With r²SCAN with independent particles and HSE06's gap, where absorption reaches 1 per μm, we obtain for Sb4B2O9 (P21) (gap: HSE06, wavelength: 589, thickness: 500) (remark: by direct transitions alone, 0.23 eV above the indirect gap) a threshold energy hν for an absorption coefficient of 1 per micron of 4.79 eV.
Calculations on In4BaTe7 (No. 31) with an independent-particle absorption spectrum (r²SCAN+rVV10, shifted to HSE06's gap) yield a threshold energy hν for an absorption coefficient of 1 per micron of 1.76 eV, a zero-frequency birefringence at the independent-particle level of 0.250, a variation of the optical absorption onset with polarisation of 0.31 eV, an index of refraction n(λ → ∞) at the independent-particle level of 2.88, an ion-clamped dielectric constant within the independent-particle approximation (IPA) of 8.32 and a theoretical maximum solar cell efficiency for a film 50 nm thick of 13.0 %.
Calculations on Dy9S8F11 (No. 194) with r²SCAN+rVV10 with independent particles and HSE06's gap, where absorption reaches 1 per μm yield a threshold energy hν for an absorption coefficient of 1 per micron of 3.34 eV.
With r²SCAN with independent particles and HSE06's gap, where absorption reaches 1 per μm, we obtain for LiLaGaNbN4 (P31) (remark: by direct transitions alone, 0.36 eV above the indirect gap) a threshold energy hν for an absorption coefficient of 1 per micron of 3.85 eV.
Calculations on Mo4SiO8 (No. 216) (gap: own, wavelength: 589, thickness: 500) with r²SCAN with independent particles and r²SCANh's gap, where absorption reaches 1 per μm (remark: by direct transitions alone, 0.30 eV above the indirect gap) yield a threshold energy hν for an absorption coefficient of 1 per micron of 2.14 eV.
With r²SCAN+rVV10 with independent particles and HSE06's gap, where absorption reaches 1 per μm, we obtain for SnZn2SeSCl4 (No. 54) (remark: by direct transitions alone, 0.30 eV above the indirect gap) a threshold energy hν for an absorption coefficient of 1 per micron of 2.61 eV.
With r²SCAN with independent particles and HSE06's gap, where absorption reaches 1 per μm, we obtain for Ca2InO4H3 (No. 160) (gap: HSE06, wavelength: 589, thickness: 500) (remark: by direct transitions alone, 0.56 eV above the indirect gap) a threshold energy hν for an absorption coefficient of 1 per micron of 2.09 eV.
Calculations on Mo6ZrS8 (No. 2) with an independent-particle absorption spectrum (r²SCAN, shifted to HSE06's gap) (remark: by direct transitions alone, 0.17 eV above the indirect gap) yield a threshold energy hν for an absorption coefficient of 1 per micron of 1.09 eV.
Calculations on Th2CaO5 (No. 14) with r²SCAN with independent particles and HSE06's gap, where absorption reaches 1 per μm (remark: by direct transitions alone, 0.13 eV above the indirect gap) yield a threshold energy hν for an absorption coefficient of 1 per micron of 5.74 eV.
Calculations on Li2ZnAl2C5N10 (No. 21) (gap: own, wavelength: 266, thickness: 500) with r²SCAN with independent particles and B3LYP's gap, where absorption reaches 1 per μm (remark: 0.84 eV above the gap) yield a threshold energy hν for an absorption coefficient of 1 per micron of 6.23 eV.
With r²SCAN with independent particles and HSE06's gap, where absorption reaches 1 per μm, we obtain for ordered In0.5Al1.5Te3 (No. 6) (gap: HSE06, wavelength: 589, thickness: 500) (remark: 0.30 eV above the gap) a threshold energy hν for an absorption coefficient of 1 per micron of 1.79 eV.
Calculations on Ga3BN4 (No. 8) with r²SCAN with independent particles and HSE06's gap, where absorption reaches 1 per μm yield a threshold energy hν for an absorption coefficient of 1 per micron of 3.75 eV.
Calculations on Ti2O3 (titanium(III) oxide) (No. 71) (gap: own, wavelength: 380, thickness: 30) with r²SCAN+U with independent particles and r²SCAN+U's gap, where absorption reaches 1 per μm (remark: 0.52 eV above the gap) yield a threshold energy hν for an absorption coefficient of 1 per micron of 1.24 eV.
Calculations on Ti3Mg2O8 (No. 31) (gap: HSE06, wavelength: 589, thickness: 500) with r²SCAN with independent particles and HSE06's gap, where absorption reaches 1 per μm (remark: by direct transitions alone, 0.27 eV above the indirect gap) yield a threshold energy hν for an absorption coefficient of 1 per micron of 4.72 eV.
With r²SCAN with independent particles and HSE06's gap, where absorption reaches 1 per μm, we obtain for orthorhombic perovskite bismuth indate (No. 33) (gap: HSE06, wavelength: 589, thickness: 500) (remark: by direct transitions alone, 0.14 eV above the indirect gap) a threshold energy hν for an absorption coefficient of 1 per micron of 4.36 eV.
With an independent-particle absorption spectrum (r²SCAN+rVV10, shifted to HSE06's gap), we obtain for K2Se2 (P-62m) (remark: by direct transitions alone, 2.36 eV above the indirect gap) a threshold energy hν for an absorption coefficient of 1 per micron of 4.04 eV.